DFT results

Sr2Rh3AgSn4 (P-4m2) by r2SCAN meta-GGA => mean net atomic charge of Sr from Bader analysis 1.42 e, mean net atomic charge of Rh from Bader analysis -1.01 e, mean net atomic charge of Ag from Bader analysis -0.46 e, mean net atomic charge of Sn from Bader analysis 0.16 e
Cu4PdS4 (I-42m) by r2SCAN meta-GGA => mean net atomic charge of Cu from Bader analysis 0.62 e, mean net atomic charge of Pd from Bader analysis 0.16 e, mean net atomic charge of S from Bader analysis -0.66 e